Calculated properties

diffusion of Si along the fcc Ir Σ5 (310)[001] symmetric tilt GB was studied in PBEsol (remark: the same calculation in r2SCAN missed its lab check), where its E_segr vs the solute in its ground-state site in bulk Ir (<0 = bound) equals -0.89 eV.
Within r2SCAN, Mg diffusion along the coincidence interface of Ir(111) with O-terminated α-quartz SiO2(0001) (13:4 lattice match, 13.9° rotation, strains of -0.4% and -0.4% in SiO2) (remark: this method missed its lab check; an idealized interface; may depend on the cell's width; metastable, as the host can rebuild around the defect; the defect probably lies lower away from the interface) is found to have an E_segr vs the solute in its ground-state site in bulk Ir (<0 = bound) of -3.13 eV.